First-principles data

| compound | symmetry | theory | cell volume per atom [Å³ per atom] |
|---|---|---|---|
| Al1 In1 Pt4 Y2 | P-3m1 | PET-MAD-S 1.6 (machine-learned potential) | 19.5 |
| Al3 Ru6 Ta1 Ti2 | P-3m1 | DFT-r2SCAN | 14.1 |
| Co4 Ir3 | R-3m | DFT-PBEsol | 12.3 |
| Li1 Na3 Po4 S4 Se4 | C222 | PET-MAD-S 1.6 (machine-learned potential) | 25.0 |
| Si5C3 | P3m1 | DFT-PBEsol | 12.1 |
| Mo1 S3 W1 | Pm | GFN1-xTB (tight binding) | 17.5 |
| Pt2 S1 Se7 Sn2 | Cm | r²SCAN+rVV10 | 23.5 |
| Al3 Ga1 In3 N7 | Cm | PET-OMAD-S (machine-learned potential) | 12.6 |
| Sr3In4Al2 | C2/m | MACE-MPA-0 (machine-learned potential) | 29.4 |
| Nb2Rh5Pt5 | C2/m | PET-MAD-S 1.6 (machine-learned potential) | 14.9 |
| Fe1 N1 Ti3 | Cmcm | r²SCAN+rVV10 | 12.5 |
| P1 Sb1 Sn1 Zn1 | Cc | PET-OMat-S (machine-learned potential) | 27.6 |